Computed values

Crystal & Space group & Case & Functional & Remark & Result \\
\hline
rhombohedral Cu$_6$Mn$_5$Ti$_{13}$O$_4$ & R$\bar{3}$m & - & r2SCAN & - & density 6.14 g/cm³; energy above competing phases 11 meV/atom; cohesive energy 4.93 eV/atom; states at Fermi level 0.73 per eV per atom \\
triclinic Mn$_{23}$Ni$_7$O$_{40}$ & P$\bar{1}$ & - & r²SCAN+U & - & density 5.09 g/cm³; energy above competing phases 13 meV/atom \\
cubic IrThRb$_2$O$_6$ & Fm$\bar{3}$m & - & HSE06 & - & magnetisation 0.00 T \\
rhombohedral In$_4$Ba$_3$O$_9$ & R32 & - & r2SCAN & - & volume 15.4 Å³ per atom \\
RuInSn2 & I4/mmm & no spin & r2SCAN & - & formation energy -0.07 eV per atom \\
orthorhombic BeCoW & Imma & - & r2SCAN & - & shear modulus 139 GPa; Young's modulus 349 GPa \\
tetragonal Ag$_4$O$_5$Se & I$\bar{4}$ & - & HSE06 & - & calculated band gap 1.20 eV \\
half-Heusler ZnLiP & - & (110) surface & r2SCAN & - & surface energy 0.67 J/m² \\
SmCr2Si2 & No. 123 & - & r2SCAN & - & formation energy -0.52 eV per atom \\
tetragonal MoGeBi & I4/mmm & - & r²SCAN+rVV10 & the magnetic order is undecided & largest atomic moment 0.52 μB; magnetisation 0.00 T; size of the spin polarisation at Fermi level 0.00 %; lead of parallel spins over the best other order -1 meV per magnetic atom \\
rhombohedral WGa$_3$N$_5$ & R3m & - & r2SCAN & - & volume 11.1 Å³ per atom \\
orthorhombic AlIr$_2$Mn$_4$B$_2$ & Cmmm & - & r2SCAN & - & magnetic moment 0.00 μB per atom \\
triclinic MnRuO$_7$S & P$\bar{1}$ & - & HSE06+D3 & - & magnetic moment 0.00 μB per atom \\
Hf3PtC2 & C2/m & - & r2SCAN & - & shear modulus 91 GPa; Young's modulus 238 GPa \\
rhombohedral MoMn$_3$O$_6$ & R3 & - & r²SCAN+U & the magnetic order is undecided & largest atomic moment 4.14 μB; magnetisation 0.51 T; lead of parallel spins over the best other order -19 meV per magnetic atom \\
orthorhombic Pd$_2$Te & Pnma & - & r2SCAN & - & bulk modulus 111 GPa \\